formula  symmetry  system  theory  remark  result
Os4FeGa5  P4/mmm  -0.8% (110) biaxial strain  PET-OMat-S (machine-learned potential)  -  strain energy 1.909 meV per atom; average in-plane stress (σxx + σyy)/2 (tensile > 0) -2.827 GPa
NiAgPd3Al  P-6m2  -  PET-OMat-S (machine-learned potential)  -  B0 149 GPa
Li2RaGeSe4  I-42m  uniaxially strained by -2.4% along [100]  DFT (PBEsol)  -  average volume per atom 25.8 Å³/atom
Mn4FeIr3  I4/mmm  -  DFT (PBEsol)  -  lowest ω_opt(Γ) (< 0 if imaginary) 121.7 cm⁻¹
AuScO2  R-3m  -  PBEsol+U  without LO-TO splitting  highest-frequency Γ mode without LO–TO splitting 662 cm⁻¹
Sr2NiAuAl4  Amm2  -  r2SCAN meta-GGA  -  formation energy -0.52 eV atom⁻¹
Mg3LuSc2N3O3  C2/m  -  DFT (PBEsol)  -  B0 177 GPa
ordered Ga0.25Al0.75P  Pmm2  +0.75% (100) biaxial strain  SevenNet-0+D3(BJ) (machine-learned potential)  -  average volume per atom 20.4 Å³/atom
Ba2GaNbO6  Fm-3m  -  DFT (PBEsol)  -  B0 167 GPa
CdYCu4  F-43m  -  DFT (PBEsol)  -  formation energy -0.26 eV atom⁻¹
ordered Mg0.75Zn0.25Se0.25S0.5Te0.25  Fmm2  -  HSE06 hybrid DFT  -  total energy minus that of the Pmm2 configuration in which 57% of pairs are unlike -10.51 meV per atom
Sc2CF2  R-3m  -  rev-vdW-DF2  -  lowest ω_opt(Γ) (< 0 if imaginary) 171.3 cm⁻¹
ordered In0.5Al0.5WO4  P-3m1  -  AM05  doubtful  conduction-band effective mass 2.33 m_0
LiO4Cl  P4_2/nmc  -  PBE0@PBE  -  calculated band gap 8.37 eV
IrAu5  C2/m  -  r2SCAN meta-GGA  -  magnetic moment 0.12 Bohr magnetons per atom
YAu4Ga  Cmmm  -  PET-OMat-S (machine-learned potential)  without LO-TO splitting  highest-frequency Γ mode without LO–TO splitting 208 cm⁻¹
BaTa2Se2S4  Cm  at p = 0.5 GPa  HSE06 hybrid DFT  -  calculated minimum direct band gap 1.840 eV; harmonic mean of the directional hole effective masses 0.515 m_0
alpha-As2Te3  C2/m  -  r2SCAN+D3(BJ)  -  minimum first-shell distance around Te 2.642 Å; distance from tellurium to the furthest atom in its first coordination sphere 3.267 Å
Au2GaGe2  Cmc2_1  lattice parameters set to Au2GaSn2 values  HSEsol  -  density of states within about 0.2 eV of the Fermi energy 0.225 states/eV per atom
Ti3Si  Fm-3m  -  DFT-LDA  doubtful  formation energy -0.38 eV atom⁻¹
ordered GeS0.25Se0.75  Pm  -  r2SCAN+rVV10  -  lattice parameter a 4.519 Å; b-axis length 3.756 Å; lattice parameter c 10.87 Å; crystallographic density Dx 5.037 g/cm³; average nearest-neighbor distance 2.505 Å; β (conventional cell) 90.29 deg
La4TiPS2  P2/m  -  DFT-LDA  -  magnetic moment 0.33 Bohr magnetons per atom
CaMgGe  P-62m  +1.6% uniaxial strain along [0001]  r2SCAN meta-GGA  -  absorption edge at α = 10 μm⁻¹ 1.551 eV; R(589 nm) 57.93 %; n at 589 nm 4.736; extinction coefficient k at 589 nm 3.482; n at 193 nm 0.890; extinction coefficient k at 193 nm 1.919
BeHg2ZnTe4  P-4m2  -  r2SCAN meta-GGA  -  elastic stiffness constant C13 38.29 GPa; elastic stiffness constant C33 66.86 GPa; elastic stiffness constant C44 26.63 GPa; Poisson's ratio (Hill) 0.311; polycrystalline longitudinal sound velocity 3.298 km s⁻¹; aggregate shear-wave velocity VS 1.726 km s⁻¹
CoPdSi4  R-3m  -  DFT (PBEsol)  -  calculated band gap 0.00 eV
MgZr2Pt9  P4/mmm  -1% (110) biaxial strain  HSEsol  -  density of states within about 0.4 eV of the Fermi energy 0.401 states/eV per atom; strain energy 4.381 meV per atom; average in-plane stress (σxx + σyy)/2 (tensile > 0) -4.462 GPa
MgNb2S4  Imm2  at 4 GPa  PBEsol+DMFT  -  calculated band gap 0.47 eV
SrPbH2O2ClBr  P3m1  -  CHGNet 0.3.0 (machine-learned potential)  -  average volume per atom 20.0 Å³/atom
Mg2InAl2  P2/m  -  HSEsol+SOC  -  average volume per atom 20.0 Å³/atom
CsCl-type PdCu  -  -  DFT-LDA  -  density of states within about 0.2 eV of the Fermi energy 0.993 states/eV per atom; Fermi velocity averaged over the Fermi surface 3.042 10⁵ m/s
CdZn4S2Se3  Imm2  -2% biaxial strain in the (100) plane  DFT (PBEsol)  -  conduction-band effective mass 0.12 m_0
Cs2SrTe2O8  R-3m  -  DFT-LDA  doubtful: it includes the strain energy of another functional's geometry  formation energy -1.69 eV atom⁻¹